Relaxed structures from a DFT study of interstitial C in InAl3P4 (P-43m)

They can include metastable forms and reference structures, such as a clean host or a free molecule. Learned potentials proposed many of the starting structures, and made any amorphous part.

A periodic cell (Al18CIn6P24, charge -1, atomic moments summing to 0.5 μB), relaxed in r2SCAN with forces of up to 0.33 eV/Å left:
49
Lattice="-5.5794 -5.5794 5.5794 -5.5794 5.5794 5.5794 -5.5794 0 -11.1589" pbc="T T T"
P -7.002 -1.38 -9.731
P -7.146 1.494 -6.934
Al -8.303 -2.682 -5.788
In -11.141 0.007 -5.576
In -5.638 0.007 -5.579
Al -8.399 2.866 -5.504
P -9.298 -4.428 -4.704
P -12.547 -1.49 -4.114
P -7.101 -1.451 -4.109
P -9.708 1.476 -4.124
C -9.885 -4.09 -3.055
Al -5.611 -2.763 -2.771
Al -13.908 -0.007 -2.824
Al -8.417 0.018 -2.756
Al -2.81 0.021 -2.832
Al -11.122 2.827 -2.824
Al -5.595 2.793 -2.792
Al -11.171 -2.782 -2.568
P -12.555 1.485 -1.559
P -4.118 -1.43 -1.466
P -7.026 -4.074 -1.404
P -7.046 1.457 -1.446
P -9.738 4.081 -1.377
P -9.754 -1.332 -1.333
Al -8.4 -2.745 0.006
In -5.589 -0.003 -0.015
Al -8.388 2.766 0.029
In -11.273 0.072 0.105
P -9.737 -4.115 1.439
P -4.12 1.479 1.384
P -7.031 4.131 1.446
P -7.044 -1.423 1.465
P -9.725 1.483 1.51
P -12.674 -1.408 1.587
Al -2.779 0.094 2.747
Al -5.571 2.769 2.745
Al -5.566 -2.76 2.755
Al -8.38 0.022 2.81
Al -14.111 0.118 2.934
P -7.062 -4.083 4.05
P -4.127 -1.36 4.023
P -4.104 4.078 4.038
P -9.699 -1.447 4.126
P -7.025 1.473 4.133
Al -8.341 -2.757 5.564
In -11.152 0.022 5.573
Al -8.354 2.83 5.58
P -9.676 1.467 7.026
In -11.192 -0.027 10.973

A periodic cell (Al36CIn12P48, charge -1, atomic moments summing to 0.5 μB), relaxed in r2SCAN with forces of up to 0.12 eV/Å left:
97
Lattice="5.5794 11.1589 5.5794 5.5794 5.5794 -11.1589 -5.5794 11.1589 -5.5794" pbc="T T T"
P 1.415 18.219 -15.253
P 1.434 15.366 -12.695
P 4.105 23.794 -12.615
Al 2.868 14.048 -11.383
In 5.571 5.608 -11.16
In 5.56 16.73 -11.174
Al 2.782 19.538 -11.159
In 5.562 22.331 -11.164
Al 2.806 8.399 -11.113
In 5.479 11.165 -11.096
Al -2.778 13.954 -11.123
In 0.003 16.715 -11.112
P 1.877 12.33 -10.257
P 7.013 12.625 -9.701
P 4.085 15.286 -9.725
P 1.455 18.21 -9.691
P 4.118 20.869 -9.701
P 7.025 23.774 -9.703
P 4.079 9.709 -9.593
P -1.415 15.229 -9.643
C 1.222 12.598 -8.622
Al 2.789 5.58 -8.36
Al 8.342 11.172 -8.356
Al 5.553 13.956 -8.38
Al 2.768 16.742 -8.358
Al 8.365 16.745 -8.367
Al 5.583 19.497 -8.404
Al 2.77 22.326 -8.374
Al 5.571 25.126 -8.388
Al 0.01 8.376 -8.347
Al 5.547 8.361 -8.341
Al -2.79 11.179 -8.341
Al 2.619 11.254 -8.261
Al -0.043 13.924 -8.136
P 7.059 20.791 -7.106
P 4.09 23.804 -7.064
P 4.129 7.002 -7.004
P 1.446 9.63 -6.958
P 7.022 9.707 -7.023
P 4.129 12.648 -7.023
P 7.015 15.3 -7.044
P 1.443 15.371 -6.951
P 4.117 18.208 -7.036
P 9.683 18.215 -7.031
P 1.454 20.873 -7.016
P -1.589 12.627 -6.906
In 5.567 22.272 -5.726
In 0.007 5.587 -5.583
Al 2.81 8.328 -5.554
Al -2.786 8.384 -5.558
In -0.005 11.169 -5.6
In 5.569 11.18 -5.586
Al 2.79 13.976 -5.577
Al 8.349 13.968 -5.586
In 5.575 16.755 -5.573
Al 2.814 19.56 -5.555
Al -2.871 13.994 -5.514
In -0.006 16.815 -5.519
P 1.501 6.992 -4.117
P -1.44 9.71 -4.116
P 4.132 9.711 -4.121
P 1.452 12.628 -4.128
P 7.029 12.628 -4.125
P -1.469 15.319 -4.106
P 4.13 15.298 -4.105
P 9.69 15.297 -4.141
P 1.476 18.246 -4.079
P 7.033 18.199 -4.111
P 4.164 20.914 -4.115
Al -0.004 2.8 -2.773
Al 2.802 5.539 -2.758
Al 0.055 8.361 -2.844
Al 5.577 8.38 -2.776
Al -2.781 11.198 -2.832
Al 2.785 11.164 -2.801
Al -0.006 13.963 -2.798
Al 5.587 13.96 -2.78
Al 2.795 16.749 -2.774
Al -0.005 19.556 -2.765
P -1.387 7.034 -1.564
P 1.456 9.71 -1.466
P -1.461 12.635 -1.464
P 4.121 12.62 -1.467
P 1.449 15.293 -1.455
P 1.404 4.157 -1.416
P 4.112 7.05 -1.449
P 7.048 15.279 -1.439
P 4.116 18.208 -1.443
P 1.453 20.873 -1.435
Al 2.77 8.372 0.003
In 5.571 11.175 0.011
Al 2.787 13.946 -0.011
P 1.456 12.594 1.426
P 4.131 15.273 1.433
P 4.117 9.708 1.457
P 7.032 12.622 1.473
Al 2.796 16.727 2.762

A periodic cell (Al18CIn6P24), relaxed in r2SCAN with forces of up to 0.13 eV/Å left:
49
Lattice="-5.5794 -5.5794 5.5794 -5.5794 5.5794 5.5794 -5.5794 0 -11.1589" pbc="T T T"
Al -8.289 0.063 -8.349
P -9.64 -1.359 -7.009
P -6.963 1.526 -6.963
Al -8.351 -2.725 -5.577
In -5.506 0.022 -5.511
In -11.094 0.065 -5.534
Al -8.36 2.88 -5.548
P -9.722 -4.066 -4.155
P -7.005 -1.436 -4.106
P -9.653 1.524 -4.084
P -12.543 -1.337 -4.03
Al -2.932 -0.728 -2.979
Al -11.103 -2.725 -2.752
Al -8.326 0.022 -2.784
Al -11.172 2.873 -2.836
Al -13.953 0.057 -2.744
P -2.775 1.189 -1.862
P -6.94 1.432 -1.491
P -12.605 1.536 -1.463
P -9.698 4.14 -1.454
P -7.116 -4.179 -1.434
P -4.297 -1.73 -1.395
P -9.639 -1.423 -1.417
Al -8.339 2.714 -0.1
Al -8.266 -2.718 0.039
In -11.152 0.043 -0.037
In -5.424 0.068 0.014
P -6.886 3.937 1.295
P -1.424 -1.328 1.363
P -9.689 1.476 1.425
P -12.576 -1.394 1.472
P -6.947 -1.379 1.486
P -3.961 1.545 1.452
P -9.517 -4.045 1.615
Al -11.094 -2.704 2.843
Al -14.001 0.008 2.755
Al -8.328 0.059 2.782
Al -11.267 2.655 2.771
Al -5.478 2.762 2.819
Al -5.64 -2.718 2.996
P -9.629 -1.355 4.16
P -6.995 1.487 4.158
C -6.854 -3.615 4.282
In -5.718 -5.264 5.381
Al -8.128 -2.652 5.543
In -11.112 0.084 5.597
Al -8.366 2.763 5.653
P -9.754 1.515 7.155
P -9.744 -1.352 9.744

A periodic cell (Al36CIn12P48), relaxed in r2SCAN with forces of up to 0.23 eV/Å left:
97
Lattice="5.5794 11.1589 5.5794 5.5794 5.5794 -11.1589 -5.5794 11.1589 -5.5794" pbc="T T T"
Al 2.801 16.722 -13.928
Al 2.799 22.29 -13.932
P 4.021 12.522 -12.577
P 1.465 15.264 -12.605
P 4.088 23.815 -12.641
In -0.011 11.176 -11.16
In 5.579 11.143 -11.144
Al 2.795 13.949 -11.128
Al -2.785 13.956 -11.137
In 0.014 16.721 -11.146
Al 2.824 19.517 -11.15
P 4.125 9.677 -9.692
P 1.461 12.603 -9.682
P 7.035 12.583 -9.667
P -1.428 15.26 -9.678
P 4.17 15.289 -9.715
P 1.507 18.155 -9.701
P 4.126 20.887 -9.709
P 7.028 23.784 -9.692
Al 5.599 8.355 -8.368
Al 2.803 11.142 -8.364
Al 5.589 13.95 -8.359
Al 2.823 16.701 -8.358
Al 0.052 19.452 -8.356
Al 5.575 19.512 -8.391
Al 2.758 22.324 -8.381
Al 5.569 25.104 -8.361
Al 0.024 13.93 -8.332
Al 8.297 22.274 -8.35
P 4.151 6.957 -7.103
P 1.462 9.677 -7.04
P 7.045 9.685 -7.013
P -1.431 12.592 -6.995
P 4.128 12.607 -7.031
P 1.484 15.258 -7.003
P 7.028 15.305 -7.039
P 4.093 18.216 -7.037
P 6.989 20.829 -7.015
P 1.361 20.941 -7.04
P 4.102 23.778 -7.038
Al 2.779 8.227 -5.685
In 5.605 11.184 -5.575
Al 8.313 13.94 -5.566
In 0.017 16.721 -5.564
In 11.147 16.743 -5.579
In 5.563 16.758 -5.575
Al 8.366 19.515 -5.582
Al 2.735 19.582 -5.603
In 0.038 11.112 -5.534
Al -2.763 13.938 -5.542
Al 2.847 13.952 -5.55
P 4.233 9.464 -4.307
P 1.452 6.998 -4.133
P -1.473 9.671 -4.123
P -4.108 12.593 -4.114
P 6.959 12.653 -4.051
P -1.424 15.267 -4.095
P 4.142 15.298 -4.087
P 9.698 15.253 -4.147
P 1.433 18.237 -4.137
P 7.035 18.197 -4.117
P 4.108 20.873 -4.136
P 1.599 12.608 -3.994
Al 2.617 10.383 -2.989
Al 0.019 2.804 -2.768
Al 2.795 5.549 -2.787
Al -0.149 8.18 -2.82
Al 8.366 16.697 -2.828
Al 2.764 16.77 -2.81
Al 5.556 19.525 -2.803
Al -0.048 19.592 -2.85
Al 2.774 22.315 -2.796
Al 0.05 13.959 -2.741
Al 5.491 13.959 -2.596
P 2.785 12.293 -1.856
P 4.133 7.003 -1.456
P -1.426 12.604 -1.457
P 4.112 18.199 -1.463
P 1.428 20.87 -1.472
P 1.482 4.112 -1.421
P 1.244 9.39 -1.416
P 1.476 15.34 -1.433
P 7.065 15.298 -1.437
C 4.275 13.082 -1.303
In 5.425 11.436 -0.192
Al 2.966 14.03 -0.057
Al 2.792 8.3 0.024
In 0.09 11.186 -0.02
In 5.568 16.725 -0.013
In -0.016 16.788 -0.017
Al 2.761 19.524 -0.024
P 4.107 9.8 1.338
P 7.009 12.621 1.442
P 1.522 12.68 1.423
P 4.15 15.333 1.525
Al 2.777 11.179 2.763
P 4.124 12.619 4.114

A periodic cell (Al18CIn6P24, charge -2), relaxed in r2SCAN with forces of up to 0.18 eV/Å left:
49
Lattice="-5.5794 -5.5794 5.5794 -5.5794 5.5794 5.5794 -5.5794 0 -11.1589" pbc="T T T"
Al -8.298 0.135 -8.409
P -9.575 -1.267 -7.051
P -6.96 1.519 -7.03
P -9.67 4.095 -7.023
Al -8.417 -2.733 -5.597
In -5.554 0.01 -5.591
Al -8.345 2.793 -5.57
P -9.779 -4.121 -4.19
P -7.034 -1.449 -4.139
P -9.694 1.473 -4.114
P -12.616 -1.301 -4.004
P -12.651 4.039 -4.011
Al -2.86 -0.201 -2.912
Al -11.146 -2.718 -2.814
Al -8.341 0.017 -2.81
Al -13.996 0.085 -2.721
Al -11.175 2.751 -2.741
P -7.089 -4.147 -1.467
P -4.19 -1.565 -1.478
P -9.666 -1.43 -1.464
P -6.984 1.453 -1.515
P -9.699 4.114 -1.472
P -12.633 1.469 -1.379
Al -8.346 2.741 -0.068
Al -8.326 -2.746 0.005
In -11.162 -0.022 0
In -5.449 0.086 -0.042
P -9.666 -4.114 1.44
P -6.986 -1.338 1.374
P -9.706 1.458 1.421
P -4.029 1.59 1.405
P -7.022 4.031 1.372
P -12.61 -1.448 1.473
Al -14.001 0.02 2.748
Al -11.106 -2.76 2.797
Al -8.35 0.02 2.767
Al -11.207 2.734 2.774
Al -5.555 2.774 2.79
Al -5.588 -2.553 2.905
P -9.699 -1.383 4.12
P -7.045 1.483 4.145
C -6.711 -3.063 4.306
P -7.441 -4.679 4.363
Al -8.139 -2.61 5.489
In -11.171 0.027 5.592
In -5.584 -0.008 5.577
Al -8.417 2.769 5.627
In -5.637 5.408 5.6
P -9.804 1.51 7.124

A periodic cell (Al36CIn12P48, charge -2), relaxed in r2SCAN with forces of up to 0.11 eV/Å left:
97
Lattice="5.5794 11.1589 5.5794 5.5794 5.5794 -11.1589 -5.5794 11.1589 -5.5794" pbc="T T T"
Al -0.004 13.977 -13.955
Al 2.757 11.216 -13.888
P 4.086 12.647 -12.569
P 1.458 15.307 -12.614
P 4.105 23.766 -12.556
Al 2.787 8.406 -11.17
In -0.009 16.755 -11.161
Al 2.818 19.537 -11.152
In -0.019 11.206 -11.142
Al 2.804 14.012 -11.124
In 5.579 22.294 -11.149
P 4.136 9.725 -9.707
P 7.04 12.607 -9.686
P 1.464 12.652 -9.691
P -1.467 15.292 -9.709
P 4.178 15.344 -9.712
P 1.47 18.193 -9.712
P 4.11 20.883 -9.676
P 7.02 23.796 -9.7
Al 2.862 5.671 -8.418
Al 5.629 8.425 -8.373
Al 2.791 11.17 -8.371
Al -0.003 13.976 -8.365
Al 5.591 13.971 -8.367
Al 2.808 16.748 -8.369
Al 8.353 16.777 -8.376
Al 0.012 19.53 -8.383
Al 5.587 19.541 -8.363
Al 2.77 22.354 -8.366
P 4.184 7.082 -7.081
P 1.442 9.712 -7.052
P -1.484 12.638 -7.064
P 1.475 20.863 -7.054
P 7.061 9.739 -7.008
P 4.131 12.627 -7.049
P 1.461 15.299 -7.033
P 7.043 15.305 -7.037
P 4.107 18.234 -7.049
P 7.005 20.903 -7.007
P 4.113 23.811 -7.04
Al 2.786 8.336 -5.637
Al -2.792 8.375 -5.584
In -0.015 11.185 -5.604
In 5.595 11.208 -5.552
Al -2.772 13.978 -5.575
Al 2.808 13.96 -5.582
Al 8.335 13.955 -5.552
In 0.016 16.767 -5.573
In 5.571 16.776 -5.625
Al 2.781 19.54 -5.581
P 4.144 9.624 -4.223
P 4.14 15.33 -4.184
P 7.034 18.232 -4.155
P 1.451 7.046 -4.144
P -1.453 9.711 -4.135
P -4.099 12.638 -4.12
P 1.465 12.607 -4.149
P -1.425 15.293 -4.118
P 9.716 15.309 -4.15
P 1.459 18.216 -4.098
P 4.106 20.89 -4.124
P 6.984 12.686 -4.048
Al 2.698 10.951 -2.92
Al -0.011 2.824 -2.806
Al 2.787 5.603 -2.801
Al -0.038 8.325 -2.793
Al -2.767 11.171 -2.784
Al 0.041 13.95 -2.774
Al -2.764 16.744 -2.774
Al 2.797 16.712 -2.797
Al 5.564 19.536 -2.804
Al 2.741 22.354 -2.829
Al 5.589 14.162 -2.677
Al -0.018 19.495 -2.725
P 1.469 4.139 -1.457
P 4.131 7.051 -1.462
P 1.393 9.604 -1.46
P -1.428 12.62 -1.452
P 7.172 15.45 -1.474
P 4.119 18.201 -1.463
P 1.459 20.88 -1.457
P 1.462 15.293 -1.445
C 4.456 13.667 -1.287
P 3.681 12.076 -1.227
Al 3.027 14.074 -0.084
In 0.013 0.036 -0.011
In 0.007 5.599 -0.007
Al 2.79 8.361 0.014
In 5.499 11.019 0.02
In 0.128 11.234 0.002
Al 8.326 13.981 -0.027
In 5.572 16.712 -0.01
P 6.959 12.614 1.391
P 1.53 12.736 1.458
P 4.082 9.62 1.572
P 4.124 15.404 1.568
P 4.126 12.648 4.123

A periodic cell (Al18CIn6P24, charge +1, atomic moments summing to 0.5 μB), relaxed in r2SCAN with forces of up to 0.35 eV/Å left:
49
Lattice="-5.5794 -5.5794 5.5794 -5.5794 5.5794 5.5794 -5.5794 0 -11.1589" pbc="T T T"
Al -8.33 0.097 -8.39
P -9.636 -1.326 -7.028
P -7.001 1.516 -7.037
Al -8.351 -2.716 -5.599
In -5.579 0.026 -5.601
In -11.119 0.08 -5.564
Al -8.334 2.825 -5.569
In -10.983 5.457 -5.407
P -9.681 -4.045 -4.116
P -7.032 -1.42 -4.136
P -9.67 1.514 -4.111
P -12.558 -1.307 -4.039
Al -3.006 -0.339 -3.05
Al -11.136 -2.716 -2.761
Al -8.353 0.022 -2.801
Al -13.958 0.099 -2.758
Al -11.152 2.793 -2.77
P -4.232 -1.563 -1.464
P -7.008 1.454 -1.486
P -9.705 4.149 -1.474
P -7.058 -4.137 -1.449
P -9.662 -1.426 -1.441
P -12.611 1.498 -1.425
P -1.955 0.741 -1.191
Al -8.373 2.762 -0.076
Al -8.333 -2.767 0.009
In -11.145 0.015 -0.011
In -5.533 0.049 -0.012
P -7.028 -1.383 1.445
P -9.709 1.49 1.425
P -4.028 1.548 1.381
P -6.989 4.049 1.351
P -9.678 -4.118 1.46
P -1.482 -1.461 1.482
P -12.584 -1.426 1.462
Al -11.132 -2.769 2.809
Al -13.943 0.013 2.787
Al -8.366 0.066 2.764
Al -11.235 2.74 2.752
Al -5.559 2.783 2.768
Al -5.583 -2.598 2.875
P -9.666 -1.394 4.108
P -7.027 1.489 4.129
C -6.841 -3.335 4.246
Al -8.212 -2.561 5.585
In -11.135 0.045 5.579
Al -8.403 2.777 5.591
P -9.775 1.518 7.11
P -9.684 -1.436 9.674

A periodic cell (Al18CIn6P24, charge +2), relaxed in HSE06 with forces of up to 0.15 eV/Å left:
49
Lattice="-5.5794 -5.5794 5.5794 -5.5794 5.5794 5.5794 -5.5794 0 -11.1589" pbc="T T T"
P -7.074 -1.434 -9.648
P -9.773 -1.539 -6.96
P -7.313 1.308 -6.865
P -9.81 4.222 -6.918
Al -8.213 -2.71 -5.62
In -5.469 0.052 -5.644
Al -8.54 2.812 -5.495
In -11.227 -5.433 -5.411
P -6.892 -1.434 -4.168
P -9.773 1.409 -4.049
P -9.525 -3.975 -3.945
Al -8.2 0.053 -2.905
Al -12.057 -2.788 -2.782
C -10.14 -2.799 -2.783
Al -2.777 -0.011 -2.785
Al -11.191 2.804 -2.766
P -9.476 -1.635 -1.632
P -4.108 -1.464 -1.474
P -12.608 1.409 -1.459
P -7.002 1.461 -1.471
P -9.666 4.136 -1.515
In -11.113 -0.145 -0.157
Al -8.18 -2.888 0.047
In -5.561 -0.011 -0.017
Al -8.355 2.789 -0.029
P -9.695 1.37 1.323
P -9.657 -4.099 1.44
P -12.6 -1.489 1.371
P -7.026 -1.419 1.463
P -4.184 1.469 1.498
P -7.046 4.118 1.451
Al -11.155 -2.79 2.739
Al -11.057 2.749 2.727
Al -5.649 -2.796 2.818
Al -13.756 -0.055 2.849
Al -2.951 -0.082 2.807
Al -8.381 0.017 2.77
Al -5.631 2.823 2.847
P -9.75 -1.44 4.055
P -12.484 1.442 4.109
P -7.061 1.447 4.147
P -7.085 -4.109 4.167
Al -8.524 -2.806 5.521
In -11.113 -0.042 5.617
In -5.604 -0.008 5.595
Al -8.374 2.807 5.588
P -7.342 -1.295 6.918
P -9.77 1.526 7.038
Al -8.538 0.095 8.422

A periodic cell (Al18CIn6P24, charge +1, net moment 1 μB), relaxed in HSE06:
49
Lattice="-5.5794 -5.5794 5.5794 -5.5794 5.5794 5.5794 -5.5794 0 -11.1589" pbc="T T T"
P -7.002 -1.432 -9.712
P -6.987 1.464 -7.121
Al -8.378 2.711 -5.676
Al -8.327 -2.605 -5.629
In -5.5 0.11 -5.622
In -11.003 -5.507 -5.42
P -6.997 -1.304 -4.166
P -9.719 1.48 -4.148
P -9.551 -3.828 -3.971
C -8.382 -4.468 -2.774
Al -11.208 -2.597 -2.753
Al -5.534 -2.596 -2.833
Al -8.373 0.07 -2.791
Al -11.261 2.694 -2.806
Al -5.485 2.7 -2.776
Al -2.681 0.042 -2.737
P -7.186 -3.826 -1.607
P -12.749 1.455 -1.453
P -15.289 -1.415 -1.429
P -4.085 -1.363 -1.435
P -9.742 -1.31 -1.415
P -7.023 1.478 -1.435
P -9.852 3.875 -1.317
In -5.558 0.05 0.033
In -11.235 0.113 0.032
Al -8.41 -2.606 0.052
Al -8.36 2.705 0.098
P -12.473 -1.688 1.319
P -7.034 4.167 1.425
P -9.579 -4.122 1.451
P -7.02 -1.379 1.5
P -9.754 1.462 1.543
P -4.113 1.515 1.473
Al -2.772 0.026 2.74
Al -5.581 -2.765 2.79
Al -13.957 -0.778 2.792
Al -8.386 0.027 2.839
Al -5.582 2.851 2.787
P -9.736 -1.43 4.131
P -4.138 -1.382 4.078
P -7.045 1.515 4.107
P -6.934 -4.094 4.23
In -11.315 0.074 5.417
In -5.6 0.047 5.543
Al -8.374 -2.748 5.59
Al -8.367 2.832 5.567
P -9.806 1.488 6.927
P -7.078 -1.362 7.012
Al -8.484 0.04 8.313

A periodic cell (Al18CIn6P24), relaxed in HSE06 with forces of up to 0.10 eV/Å left:
49
Lattice="-5.5794 -5.5794 5.5794 -5.5794 5.5794 5.5794 -5.5794 0 -11.1589" pbc="T T T"
P -6.986 1.458 -7.121
In -5.463 0.095 -5.656
Al -8.375 2.698 -5.674
Al -8.34 -2.629 -5.622
In -10.975 -5.466 -5.389
P -6.975 -1.315 -4.183
P -9.716 1.456 -4.151
P -12.565 4.15 -4.128
P -9.537 -3.8 -3.96
Al -11.205 -2.618 -2.783
Al -5.541 -2.618 -2.807
Al -8.365 0.035 -2.793
Al -11.253 2.673 -2.804
Al -5.496 2.689 -2.789
C -8.429 -4.433 -2.725
Al -2.666 0.043 -2.741
P -7.203 -3.796 -1.612
P -12.748 1.445 -1.457
P -15.298 -1.41 -1.416
P -4.068 -1.355 -1.44
P -9.752 -1.325 -1.413
P -7.016 1.458 -1.435
P -9.833 3.839 -1.332
Al -8.39 -2.624 0.048
In -5.555 0.035 0.037
In -11.25 0.093 0.046
Al -8.359 2.688 0.096
P -12.5 -1.698 1.334
P -7.021 4.168 1.409
P -9.575 -4.129 1.455
P -7.03 -1.368 1.518
P -9.757 1.456 1.542
P -4.113 1.52 1.466
Al -2.767 0.03 2.734
Al -5.579 -2.748 2.789
Al -13.968 -0.699 2.798
Al -8.397 0.029 2.848
Al -5.582 2.858 2.789
P -9.755 -1.432 4.131
P -4.126 -1.377 4.068
P -7.051 1.521 4.11
P -6.926 -4.086 4.231
In -11.34 0.117 5.385
In -5.601 0.038 5.534
Al -8.377 -2.735 5.583
Al -8.361 2.848 5.574
P -9.811 1.497 6.925
P -7.093 -1.349 7.011
Al -8.496 0.042 8.315

A periodic cell (Al18CIn6P24, charge -1, net moment 1 μB), relaxed in HSE06:
49
Lattice="-5.5794 -5.5794 5.5794 -5.5794 5.5794 5.5794 -5.5794 0 -11.1589" pbc="T T T"
Al -8.314 0.122 -8.401
P -9.591 -1.297 -7.043
P -6.976 1.521 -7.032
P -9.689 4.115 -7.022
Al -8.389 -2.731 -5.588
In -11.152 0.006 -5.566
In -5.562 0.025 -5.586
Al -8.35 2.801 -5.567
In -11.179 5.464 -5.53
P -9.756 -4.097 -4.167
P -7.019 -1.45 -4.132
P -9.693 1.48 -4.112
P -12.611 -1.32 -4.009
P -12.645 4.069 -4.044
Al -2.854 -0.237 -2.942
Al -11.139 -2.714 -2.79
Al -8.341 0.015 -2.813
Al -11.17 2.768 -2.755
Al -13.987 0.081 -2.724
P -7.077 -4.149 -1.468
P -4.186 -1.552 -1.469
P -9.658 -1.43 -1.454
P -6.987 1.451 -1.512
P -9.71 4.128 -1.466
P -12.621 1.479 -1.391
P -1.929 0.881 -1.192
Al -8.354 2.742 -0.076
Al -8.324 -2.759 0.007
In -11.147 -0.008 0.001
In -5.453 0.094 -0.033
P -6.99 -1.344 1.374
P -9.697 1.467 1.429
P -4.05 1.591 1.433
P -6.998 4.019 1.351
P -9.656 -4.125 1.45
P -12.603 -1.441 1.463
Al -11.113 -2.769 2.785
Al -13.991 0.014 2.755
Al -8.351 0.02 2.767
Al -11.198 2.737 2.78
Al -5.571 2.771 2.808
Al -5.572 -2.558 2.858
P -9.694 -1.404 4.112
C -6.78 -3.086 4.233
P -7.047 1.465 4.153
Al -8.182 -2.627 5.525
In -11.153 0.025 5.581
Al -8.408 2.768 5.618
P -9.788 1.505 7.113

A periodic cell (Al18CIn6P24, charge -2), relaxed in HSE06 with forces of up to 0.18 eV/Å left:
49
Lattice="-5.5794 -5.5794 5.5794 -5.5794 5.5794 5.5794 -5.5794 0 -11.1589" pbc="T T T"
P -7.053 1.466 -7.05
Al -8.351 -2.776 -5.623
In -5.603 -0.021 -5.613
Al -8.345 2.845 -5.595
In -11.146 5.546 -5.577
In -11.012 -0.046 -5.458
P -9.703 -4.086 -4.163
P -12.588 -1.506 -4.117
P -7.124 -1.381 -4.146
P -9.651 1.53 -4.068
Al -2.799 -0.016 -2.821
Al -5.623 2.733 -2.779
Al -11.212 2.838 -2.827
Al -11.132 -2.775 -2.748
Al -8.382 0.039 -2.746
P -6.974 -4.105 -1.595
P -9.73 4.203 -1.573
P -4.187 -1.456 -1.539
P -12.646 1.444 -1.525
P -9.711 -1.404 -1.387
P -7.122 1.491 -1.376
Al -8.335 -2.85 -0.063
In -5.594 0.004 -0.028
Al -8.643 2.778 0.039
In -11.069 0.241 0.06
C -10.132 1.936 1.003
P -9.721 -4.138 1.418
P -6.936 -1.615 1.402
P -12.529 -1.402 1.412
P -7.094 4.12 1.374
P -4.159 1.41 1.506
P -8.866 1.607 2.294
Al -11.097 2.766 2.504
Al -5.524 -2.9 2.749
Al -13.931 0.027 2.713
Al -2.793 -0.031 2.784
Al -5.713 2.726 2.761
Al -8.155 -0.357 2.995
P -7.019 -4.165 4.119
P -4.127 -1.496 4.097
P -4.16 4.092 4.074
P -9.727 -1.632 4.215
P -6.897 1.314 4.255
Al -8.407 2.721 5.423
In -11.184 -0.001 5.512
Al -8.366 -2.902 5.635
P -9.662 1.397 6.963
P -7.106 4.097 6.959
Al -8.371 -0.042 8.336

A periodic cell (Al18CIn6P24, charge +4), relaxed in HSE06 with forces of up to 0.13 eV/Å left:
49
Lattice="-5.5794 -5.5794 5.5794 -5.5794 5.5794 5.5794 -5.5794 0 -11.1589" pbc="T T T"
P -7.064 1.415 -7.058
Al -8.405 -2.764 -5.865
In -5.36 0.154 -5.806
Al -8.363 2.742 -5.572
P -9.691 1.399 -4.163
P -12.569 4.11 -4.103
P -7.207 -1.757 -3.95
P -9.407 -3.954 -3.938
C -7.984 -3.176 -3.171
Al -2.722 0.007 -2.807
Al -11.147 2.708 -2.847
Al -5.591 2.743 -2.8
Al -11.243 -2.683 -2.704
Al -8.479 0.041 -2.683
P -7.211 -3.956 -1.752
P -15.194 -1.505 -1.508
P -12.608 1.419 -1.517
P -7.002 1.405 -1.472
P -9.812 -1.384 -1.37
P -4.006 -1.397 -1.41
P -9.732 3.947 -1.405
In -5.558 -0.019 -0.008
Al -8.295 2.707 0.014
Al -8.473 -2.682 0.052
In -11.238 0.079 0.077
P -12.59 -1.527 1.426
P -7.01 -1.477 1.416
P -4.111 1.453 1.406
P -7.025 4.108 1.438
P -9.685 -4.159 1.47
P -9.637 1.408 1.45
Al -5.563 -2.804 2.717
Al -2.794 0.007 2.708
Al -13.969 -0.289 2.813
Al -8.299 -0.02 2.774
Al -5.546 2.742 2.764
Al -10.861 2.813 2.823
P -9.647 -1.517 4.029
P -4.166 -1.406 4.004
P -6.98 -4.097 4.092
P -7 1.442 4.101
In -5.737 5.327 5.32
In -5.576 -0.02 5.544
Al -8.347 -2.83 5.555
Al -8.294 2.768 5.553
In -10.884 -0.256 5.735
P -7.025 -1.476 6.978
P -9.663 1.471 6.991
Al -8.338 -0.021 8.312

A periodic cell (Al18CIn6P24, charge +3, net moment 1 μB), relaxed in HSE06 with forces of up to 0.32 eV/Å left:
49
Lattice="-5.5794 -5.5794 5.5794 -5.5794 5.5794 5.5794 -5.5794 0 -11.1589" pbc="T T T"
P -7.031 -1.439 -9.685
P -7.012 1.446 -7.093
Al -8.254 -2.57 -5.698
Al -8.391 2.724 -5.658
In -5.506 0.115 -5.616
In -11.112 5.567 -5.52
P -7.019 -1.319 -4.145
P -9.72 1.489 -4.143
P -9.545 -3.869 -3.941
Al -5.454 -2.56 -2.916
C -8.376 -4.395 -2.784
Al -8.371 0.104 -2.791
Al -11.246 2.712 -2.813
Al -5.498 2.715 -2.768
Al -11.291 -2.556 -2.665
Al -2.696 0.037 -2.732
P -7.205 -3.87 -1.625
P -12.724 1.444 -1.469
P -15.269 -1.418 -1.443
P -4.1 -1.374 -1.426
P -9.72 -1.32 -1.437
P -7.021 1.488 -1.438
P -9.849 3.912 -1.317
In -11.226 0.119 0.025
In -5.563 0.063 0.025
Al -8.484 -2.568 0.118
Al -8.347 2.721 0.082
P -12.469 -1.655 1.315
P -7.051 4.164 1.44
P -9.601 -4.135 1.466
P -7.002 -1.391 1.486
P -9.728 1.445 1.516
P -4.123 1.508 1.477
Al -5.582 -2.781 2.789
Al -13.951 -0.784 2.79
Al -8.362 0.025 2.831
Al -2.798 0.026 2.75
Al -5.583 2.841 2.788
P -9.709 -1.44 4.106
P -4.156 -1.396 4.093
P -7.037 1.507 4.104
P -6.966 -4.075 4.216
In -11.209 -0.01 5.513
In -5.594 0.061 5.55
Al -8.385 -2.758 5.605
Al -8.356 2.823 5.554
P -9.776 1.507 6.941
P -7.064 -1.37 7.002
Al -8.47 0.037 8.307
